DFT results

Task: estimate the r2SCAN meta-GGA result for Sr3B6O11F2 (P21) (remark: signs depend on the cell's orientation).
Answer: optical-phonon contribution to the Pockels tensor element r22 -0.67 pm/V, optical-phonon contribution to the Pockels tensor element r61 0.32 pm/V, optical-phonon contribution to the Pockels tensor element r12 0.22 pm/V, optical-phonon contribution to the Pockels tensor element r41 0.09 pm/V, optical-phonon contribution to the Pockels tensor element r63 0.07 pm/V and optical-phonon contribution to the Pockels tensor element r52 0.02 pm/V